bare Cu(100), ordered monolayer of the thiol C12H26S (R-SH → RS* + ½ H2, R = dodecyl); optB88-vdW on rev-vdW-DF2 geometries (remark: not checked against measurements; without the metal adatoms that real thiolates bind; a small difference, which magnifies errors); incremental reaction energy per added molecule (3.94 → 4.51 nm⁻², negative if exothermic) -2.3 eV; incremental reaction energy per added molecule (4.51 → 5.26 nm⁻², negative if exothermic) -2.7 eV
bare W(110) slab, inhibitor layer of butylsilane (bound by SiH3(nBu) → SiC4H11* + ½ H2), 1.48 nm² cell; r2SCAN+rVV10 (remark: this method missed its lab check on layers' densities and losses); coverage-dependent reaction energy per added molecule (0 to 0.7 molecules per nm²) -2.89 eV; coverage-dependent reaction energy per added molecule (0.7 to 1.3 molecules per nm²) -2.98 eV; coverage-dependent reaction energy per added molecule (1.3 to 2 molecules per nm²) -2.98 eV; coverage-dependent reaction energy per added molecule (2 to 2.7 molecules per nm²) -2.86 eV; coverage-dependent reaction energy per added molecule (2.7 to 3.4 molecules per nm²) -3.18 eV; coverage-dependent reaction energy per added molecule (3.4 to 4 molecules per nm²) -3.79 eV